DFT results

## Fe5Be6Zn2 (R-3m, no. 166)
PBEsol results
volume: 9 Å^3/atom

## cubic perovskite BaCrO3 (Pm-3m, no. 221)
r²SCAN results
volume: 12 Å^3/atom

## GeIr2O7 (C222_1, no. 20)
r²SCAN+rVV10 results
remark: the magnetic order is undecided
largest local moment: 0.27 μ_B
μ0M: 0.07 T
magnitude of the spin polarization at the Fermi level: 11 %
FM stabilisation energy against the most favourable competing order: -1 meV per magnetic atom

## PbPo (Fm-3m)
r²SCAN+rVV10 results
magnetic moment: 0.0 μB per atom

## AgSbTe (P3m1, no. 156)
r²SCAN+rVV10 results
density: 6.83 g cm⁻³
formation energy with respect to competing phases: 49 meV per atom
cohesive energy per atom: 2.85 eV atom⁻¹
density of states at the Fermi level: 0.07 per eV per atom

## CrNi2Ir (I-4m2)
r²SCAN results
largest local moment: 2.25 μ_B
μ0M: 0.00 T
magnitude of the spin polarization at the Fermi level: 0.00 %
FM stabilisation energy against the most favourable competing order: -10 meV per magnetic atom

## TcFe2Co (Cmcm, no. 63)
PBEsol results
incompressibility: 322 GPa

## FeCo3 (Immm), (001) surface
r²SCAN results
surface energy: 2.5 J m-2